Q: What does rev-vdW-DF2 give for Pt* on Si-terminated PtSi(011) (b < a < c) pre-covered with 5.1 Cl nm⁻² (slab area 1.58 × 10⁻¹⁴ cm² per cell) (remark: the surface itself rearranges)?
A: The minimum bond length from adsorbed-species platinum to surface silicon is 2.29 Å and the shortest adsorbate-surface Pt-Pt bond length is 2.79 Å.